Formula & Space group & Case & Functional & Onset energy of strong light absorption (abs. coeff. 10/μm) [eV] & Reflectance (589 nm) [%] & Refractive index n (λ = 589 nm) & Extinction coefficient k at 589 nm & Refractive index n (λ = 193 nm) & Extinction coefficient k at 193 nm \\
\hline
InAl5SbAs5 & P3m1 & at 4 GPa & TASK & 3.663 & 23.61 & 2.891 & 0.002 & 2.095 & 2.752 \\